Within r2SCAN+rVV10, the ligand transfer F* + SiHCl(CH3)2 → H* + SiFCl(CH3)2, which hands H to a top In atom (originally bonded to 3 O and 3 F) on bixbyite-structure In2O3(111) fluorinated to 3.4 F per nm² (surface unit cell of 1.78 nm²) is found to have a QTAIM charge of the reacting In atom in the transition state of 1.83 e, a QTAIM charge of the reacting F atom in the transition state of -0.88 e, a QTAIM charge of the reacting Si atom in the transition state of 2.96 e and a QTAIM charge of the reacting H atom in the transition state of -0.51 e.
The etch step PF3(g) → F (on 1 In and 1 Zn) + PF2 (on 1 O) (PF3 breaking its P-F bond) on clean a-InGaZnO4 surface (1.16 nm² supercell) was studied in r2SCAN+rVV10 (remark: one patch of a glass that a learned potential made; charges from the smooth valence density), where its partial charge (Bader) on the reacting indium at the transition state equals 1.85 e, its partial charge (Bader) on the reacting oxygen at the transition state equals -1.19 e, its partial charge (Bader) on the reacting phosphorus at the transition state equals 2.32 e and its partial charge (Bader) on the reacting fluorine at the transition state equals -0.82 e.
Within r2SCAN+rVV10, the etch step HBr(g) → Br (on 1 In) + H (on 1 As) (HBr splitting its H-Br bond, starting over In and As) on unpassivated InAs(110) surface (surface unit cell of 1.57 nm²) is found to have a QTAIM charge of the reacting In atom in the transition state of 0.86 e, a QTAIM charge of the reacting As atom in the transition state of -0.71 e, a QTAIM charge of the reacting Br atom in the transition state of -0.42 e and a QTAIM charge of the reacting H atom in the transition state of 0.15 e.
Within r2SCAN+rVV10, the reaction N-InMe2* + NH3 → N-InMe(NH2)* + CH4 (co-reactant's ligand exchange; following N-H* + InMe3 → N-InMe2* + CH4; the grafted In is bonded to one N and two NH2 of the surface) on NH2/NH-terminated β-Si3N4(0001) (6.0 NH2 nm⁻², 6.0 NH nm⁻²) (surface cell area 1.50 nm²) is found to have a Bader net atomic charge on the reacting In atom, transition state of 1.60 e, a Bader net atomic charge on the reacting C atom, transition state of -0.41 e, a Bader net atomic charge on the reacting N atom, transition state of -1.22 e and a Bader net atomic charge on the reacting H atom, transition state of 0.44 e.
Within r2SCAN+rVV10, the reaction Si2H6(g) → SiH3* + SiH3* (dissociative adsorption; SiH3 goes to the In atom and SiH3 to the P atom) at two top atoms that surface each other across a trough (bare In and bare P) on clean InP(110) (1.47 nm² cell) (remark: charges from the smooth valence density) is found to have a Bader atomic charge on the reacting In centre at the saddle point of 0.86 e and a Bader atomic charge on the reacting P centre at the saddle point of -0.94 e.